Calculated properties

Task: estimate the PBEsol result for BaIr2In6Ga3 intermetallic [P6/mmm].
Answer: resistivity of a square wire of width 8 nm at room temperature 56.7 uOhm cm

Task: estimate the PBEsol result for SrPt3P [P4mm].
Answer: resistivity of a square wire of width 8 nm at room temperature 29.8 uOhm cm

Q: What does PBEsol give for rock-salt ScS?
A: The resistivity of a square wire of width 8 nm at room temperature is 31.9 uOhm cm.

Task: estimate the PBEsol result for LaAu2 [I4/mmm].
Answer: resistivity of a square wire of width 8 nm at room temperature 28.0 uOhm cm

Task: estimate the PBEsol result for hafnium silicide (Hf2Si) [I4/mcm].
Answer: resistivity of a square wire of width 8 nm at room temperature 20.8 uOhm cm

Task: estimate the PBEsol result for LuAu2 [I4/mmm].
Answer: resistivity of a square wire of width 8 nm at room temperature 22.9 uOhm cm

Task: estimate the PBEsol result for BaAg2GaAs [I4mm].
Answer: resistivity of a square wire of width 8 nm at room temperature 38.3 uOhm cm

Task: estimate the PBEsol result for Li2IrAl intermetallic [F-43m].
Answer: resistivity of a square wire of width 8 nm at room temperature 20.8 uOhm cm